Compound, Symmetry, Functional, Crystal density [g/cm3], Energy relative to the most stable decomposition products [meV atom⁻¹], Cohesive energy (E_coh) [eV per atom]
orthorhombic BaCdO₂, "Pnma, orthorhombic", r²SCAN+rVV10, 7.02, -21, 4.43